First-principles data

With DFT (r2SCAN), we obtain for a random solid solution of YMo$_{x}$Mn$_{1-x}$B$_{4}$ (x = 0.25) [Pbam] an atomic volume of 10 Å³ per atom.

With r2SCAN with HSE06 band edges, we obtain for the $\mathrm{Te_{As}}$ defect in Hf$_{2}$RhIrAs$_{2}$ [Pm] (Wyck. 1b, frac. coords. 0.12 0.5 0.88) an ε(+/0) − E$_{v}$ of 0.56 eV and an E$_{c}$ − ε(+/0) of 0.00 eV.